First-principles data

## TiN(001)/amorphous Ta2O5/TiN(001) with an excess of 5.2 O atoms nm⁻², Ti atom (bonded to 1 O at 1.81 Å and 5 N at 2.04 to 2.23 Å; bonded to the added O; in the electrode's outer plane) at interstitial O (1.8 Å into the amorphous Ta2O5 from the electrode's outer plane) in a stack
LAK ΔSCF on r2SCAN geometries results
remark: atoms' shifts narrowly missed their lab check; one small model of the interface; includes a wider rearrangement of the stack; atoms move off their sites
Ti 2p chemical shift relative to the same atom in the absence of the defect: 0.53 eV

## TiN(001)/amorphous SiO2/TiN(001) with an excess of 1.7 O atoms nm⁻², Ti atom (bonded to 5 N at 2.02 to 2.14 Å and 1 H at 2.08 Å; bonded to the added H; in the electrode's outer plane) at H on O's site (2.0 Å into the amorphous SiO2 from the electrode's outer plane) in a stack
LAK ΔSCF on r2SCAN geometries results
remark: atoms' shifts narrowly missed their lab check; one small model of the interface
Ti 2p chemical shift relative to the same atom in the absence of the defect: 0.07 eV

## tetragonal SrTiO3, Rh substitutional on Ti, charge -1, atom: Ti with 6 O at 1.89 to 1.98 Å, 3.9 Å from the defect
HSE06 ΔSCF on r2SCAN geometries results
remark: such values missed their lab check, which had only other elements
ΔE_B(Ti 2p) relative to the perfect crystal: -0.23 eV

## ordered Hf0.5Zr0.5O2 (Pc), Ti–Sr complex (Ti_Hf–Sr_Hf), polar orthorhombic phase, Hf and Zr in alternate (001) planes, charge -2, atom: Ti with 7 O at 1.79 to 2.57 Å, part of the defect
HSE06 ΔSCF on r2SCAN geometries results
remark: such values missed their lab check, which had only other elements
Ti 2p core-level shift with respect to Ti_Hf in the 0 charge state: -0.57 eV